{"compound": "isolated slab of 10 cation layers cleaved from bulk α-Ga2O3 (corundum, R-3c) along the (10-10) plane", "system": "indexed with a = 5.0 Å, b = 5.0 Å, c = 13.4 Å, coverage of 3 HF per 67 Å² on each surface", "method": "r2SCAN+rVV10", "remark": "not checked against measurements", "cation interlayer relaxation Δd_1,2 vs. bulk (counted from the surface inward, top and bottom averaged) [%]": -0.5, "cation interlayer relaxation Δd_2,3 vs. bulk (counted from the surface inward, top and bottom averaged) [%]": 3.0, "cation interlayer relaxation Δd_3,4 vs. bulk (counted from the surface inward, top and bottom averaged) [%]": -1.3, "cation interlayer relaxation Δd_4,5 vs. bulk (counted from the surface inward, top and bottom averaged) [%]": 0.6, "cation interlayer relaxation Δd_5,6 vs. bulk (counted from the surface inward, top and bottom averaged) [%]": -0.8}
{"compound": "free-standing (110) slab of monoclinic (P21/c) Hf0.5Zr0.5O2 with 8 cation layers", "system": "Hf/Zr in alternate layers, double-sided adsorption, 3 HF per side, cell area 38 Å²", "method": "r2SCAN+rVV10", "remark": "not checked against measurements; sensitive to the arrangement of H", "relative change in interlayer spacing from the bulk value for cation layers 1 and 2 (layer 1 at the face with the higher vacuum level) [%]": 4.3, "relative change in interlayer spacing from the bulk value for cation layers 2 and 3 (layer 1 at the face with the higher vacuum level) [%]": -2.2, "relative change in interlayer spacing from the bulk value for cation layers 3 and 4 (layer 1 at the face with the higher vacuum level) [%]": 2.4, "relative change in interlayer spacing from the bulk value for cation layers 4 and 5 (layer 1 at the face with the higher vacuum level) [%]": -1.2, "relative change in interlayer spacing from the bulk value for cation layers 5 and 6 (layer 1 at the face with the higher vacuum level) [%]": 2.3, "relative change in interlayer spacing from the bulk value for cation layers 6 and 7 (layer 1 at the face with the higher vacuum level) [%]": -2.2}
{"compound": "a free-standing (111) film of 5 cation layers cut from cubic P-43m HfO2", "system": "with 4 H2O taken up on each face per 44 Å² cell", "method": "r2SCAN+rVV10", "remark": "not checked against measurements; the film left that phase as it relaxed, and what it became depends on the search; some molecules are loosely bound and turn easily; sensitive to the arrangement of H", "relative change in interlayer spacing from the bulk value for cation layers 1 and 2 (layer 1 at the face with the higher vacuum level) [%]": 1.5, "relative change in interlayer spacing from the bulk value for cation layers 2 and 3 (layer 1 at the face with the higher vacuum level) [%]": 1.8, "relative change in interlayer spacing from the bulk value for cation layers 3 and 4 (layer 1 at the face with the higher vacuum level) [%]": 1.9, "relative change in interlayer spacing from the bulk value for cation layers 4 and 5 (layer 1 at the face with the higher vacuum level) [%]": 2.1}